Calculated properties

With PBEsol+D3(BJ), we obtain for a sheet of InGa5Se3S3 (remark: doubtful: it includes the strain energy of another functional's geometry) a ΔE_mix vs. isostructural 2D In2SeS and 2D Ga2SeS of 9.073 meV per atom.